Computed values

FePdAs2Se2 (P21, No. 4) by r²SCAN -> K0 123 GPa
lanthanum titanium ruthenium oxide LaTiRuO6 (P312, No. 149) by r²SCAN -> K0 149 GPa